Simulation summary

## tetragonal AgMg2InSe4 [I-42m], electrons in the conduction band
HSE06 + SOC results
Seebeck coefficient at 300 K (doping 1e+18 per cm³): -272 μV/K
Seebeck coefficient at 300 K (doping 1e+19 per cm³): -106 μV/K
Seebeck coefficient at 300 K (doping 1e+20 per cm³): -28 μV/K